With PBE, we obtain for a vanadium-for-W substitution in tetragonal WSi2 (doped with 20% vanadium) a unit-cell parameter a of 3.215 Å, a lattice parameter c of 7.868 Å, an average of the 10 shortest interatomic distances from the doping site of 2.590 Å and an atomic volume change ΔΩ/Ω0 of -1.119 %.

Calculations on SnGeBi4Te8 [P-1] with rVV10 yield a unit-cell parameter a of 4.471 Å, a b of 7.757 Å, a lattice parameter c of 14.28 Å, a crystal density of 6.984 g cm⁻³, an average nearest-neighbor distance of 3.109 Å and an average layer-to-layer distance of 14.04 Å.

With PBE, we obtain for a Sn-for-In substitution in In2PSb [P-4m2] (doped with 12.5% tin) a unit-cell parameter a of 4.478 Å, a lattice parameter c of 6.320 Å, an average of the 4 shortest interatomic distances from the doping site of 2.774 Å and an atomic volume change ΔΩ/Ω0 of 1.434 %.

Calculations on Al5GaAs6 [P31m] with PBE yield a unit-cell parameter a of 7.003 Å, a lattice parameter c of 6.648 Å, a crystal density of 3.848 g cm⁻³, an average nearest-neighbor distance of 2.478 Å and a smallest interatomic separation of 2.476 Å.

With r²SCAN, we obtain for a Hf-for-Nb substitution (site 1 of 2) in TiNb2TaC4 [P2/m] (doped with 12.5% hafnium) a unit-cell parameter a of 5.452 Å, a b of 3.150 Å, a lattice parameter c of 5.455 Å, an average of the 6 shortest interatomic distances from the doping site of 2.254 Å and an atomic volume change ΔΩ/Ω0 of 0.652 %.

With PBE, we obtain for a Cr-for-Ni substitution (site 2 of 2) in Ni2HfTiO6 [R3] (1/8 substitution) a unit-cell parameter a of 5.207 Å, a lattice parameter c of 13.90 Å, an average of the 6 shortest interatomic distances from the doping site of 2.025 Å and an atomic volume change ΔΩ/Ω0 of 0.163 %.

With LDA, we obtain for InAlNSb [R3m] a unit-cell parameter a of 3.841 Å and a lattice parameter c of 19.58 Å.

Calculations on InAl5As6 [P-3m1] with PBE yield a unit-cell parameter a of 3.816 Å and a lattice parameter c of 18.59 Å.